r2SCAN+rVV10 run on CsBa2Br5 [P21/c] finished: shortest Ba–Br distance = 3.19 Å, shortest Cs–Br distance = 3.54 Å
r2SCAN run on ScMgNiCu [F-43m] finished: shortest Mg–Ni distance = 2.71 Å, shortest Sc–Cu distance = 2.71 Å, shortest Sc–Ni distance = 2.71 Å
r2SCAN run on YCoP [P63/mmc] finished: shortest Co–P distance = 2.19 Å, shortest Y–Co distance = 2.99 Å
r2SCAN run on Cs3SmSb2O6 [P-3m1] finished: shortest Sb–O distance = 1.94 Å, shortest Sm–O distance = 2.35 Å, shortest Cs–O distance = 3.16 Å
r2SCAN+rVV10 run on Cs3Hg2Cl2F5 [I4/mmm] finished: shortest Hg–F distance = 2.23 Å, shortest Hg–Cl distance = 2.52 Å, shortest Cs–F distance = 3.08 Å
r2SCAN run on Ca2RuGa6 [P-3m1] finished: shortest Ru–Ga distance = 2.55 Å, shortest Ca–Ga distance = 3.07 Å
r2SCAN run on BaPtRhO6 [P312] finished: shortest Rh–O distance = 1.95 Å, shortest Pt–O distance = 1.98 Å, shortest Ba–O distance = 2.67 Å
r2SCAN run on SrMgNi4 [F-43m] finished: minimum Ni–Ni interatomic distance = 2.48 Å, shortest Mg–Ni distance = 2.94 Å, shortest Sr–Ni distance = 2.94 Å
r2SCAN+rVV10 run on CuZnTe2 [R3m] finished: shortest Cu–Te distance = 2.54 Å, shortest Zn–Te distance = 2.60 Å
r2SCAN run on ErTmO2Se [P21/m] finished: shortest Tm–O distance = 2.16 Å, shortest Er–O distance = 2.19 Å, shortest Er–Se distance = 2.91 Å
r2SCAN run on NbPd2Pt [I4/mmm] finished: shortest Nb–Pt distance = 2.75 Å, minimum Pd–Pd interatomic distance = 2.75 Å
r2SCAN run on PdCu6Au12 [R-3] finished: shortest Cu–Au distance = 2.69 Å, shortest Pd–Au distance = 2.86 Å